α-cristobalite SiO$_{2}$(101) surface with 4.9 Si-H groups per nm², reaction Ru(tmm)(CO)3 → Ru(tmm)(CO)2* + CO (Ru(tmm)(CO)3 = tricarbonyl(trimethylenemethane)ruthenium), in-plane cell area 1.63 nm², pressure of the gas 10 Pa; transition-state theory on HSE06-D3(BJ)//r2SCAN+rVV10 (remark: r2SCAN+rVV10 missed its lab check on sticking probabilities; a higher saddle may lie on the way); log10(net TOF / s⁻¹) at 150 °C, without competing reactions: -16.4; log10(net TOF / s⁻¹) at 250 °C, without competing reactions: -13.1; log10(net TOF / s⁻¹) at 350 °C, without competing reactions: -10.9; log10(net TOF / s⁻¹) at 450 °C, without competing reactions: -9.2